Computed values

a-InGaZnO4 obtained at a quenching rate of 3 K ps⁻¹, In atom (bonded to 6 O; 2.44 Å from the defect) at an O vacancy holding two H (charge +2; as one H on metal and a hydroxyl; the missing O was bonded to 2 In and 1 Zn; nearest metals In at 2.1 Å, Zn at 2.1 Å, In at 2.2 Å, Ga at 2.9 Å and Zn at 3.4 Å) by r²SCAN (remark: such values missed their lab check, which had only other elements; a learned potential made the glass) => quadrupole coupling C_Q of ¹¹⁵In 184 MHz, field-gradient asymmetry η 0.43